Simulation summary

compound, space group, system, theory, remark, result
hexagonal close-packed Tc, -, "(10-10) facet, 9.4 Å slab", MACE-MPA-0 (machine-learned potential), -, specific surface energy 2.7 J/m2
monoclinic Ag2Te, -, "(010) facet, 8.8 Å slab", LDA, -, DOS near E_F (about ±0.2 eV) 0.097 states/eV per atom
PtSeTe, P-3m1, "Nb-for-Pt substitution (next to 6 Te), sublattice concentration 1/8", PBE, -, substitution energy 0.4 eV
TaInSe2, P-6m2, "(11-20) surface, 10.2 Å film", PET-OMAD-S (machine-learned potential), -, specific surface energy 0.9 J/m2
V2MoO8, -, "Hf-for-vanadium substitution (site 2 of 2) in a sheet, sublattice concentration 1/6", HSE06, -, calculated ε(lowest unoccupied) − ε(highest occupied) 2.775 eV; total spin magnetic moment of the cell 1 μ_B; largest on-site spin moment 0.736 μ_B
1T-Sc2CCl2, P-3m1, -, HSEsol, -, calculated minimum direct energy gap 1.972 eV
CuO, -, "thin (101)-oriented layer, film thickness ~8 Å", PBE, -, DOS near E_F (about ±0.2 eV) 0.714 states/eV per atom
NaAgLi2S2, P-4m2, -, PBE, -, average volume per atom 19 Å³/atom
CoIrPdNi5Si8, Pm, -, LDA, -, DOS near E_F (about ±0.4 eV) 0.287 states/eV per atom
Mg2PtSi, P63/mmc, "(10-10) facet, 11.0 Å slab", PBE, -, workfunction 3.6 eV
Sn4S5Se3, P3m1, "Al-for-Sn substitution (site 2 of 4), sublattice concentration 1/12", optB88-vdW, doubtful: it includes the strain energy of another functional's geometry, substitution energy -1.1 eV
Cu, -, "(111) facet, 16.4 Å slab", PBE, -, DOS near E_F (about ±0.2 eV) 0.309 states/eV per atom